Simulation summary

According to HSE06@PBE, N substituting for O in CaSeO4 (I41/a) (1 in 16) has a calculated energy gap between occupied and unoccupied states of 2.798 eV, a cell spin magnetic moment of 1 μ_B and a largest atomic spin magnetic moment of 0.289 μ_B.
According to LDA, substitutional As on the Ge site in ordered Ge0.25Si0.75 (R3m) (25% As doping, in-plane biaxial strain of +4.5%, (0001) orientation (pseudocubic {111})) has a calculated energy gap between occupied and unoccupied states of 0.000 eV.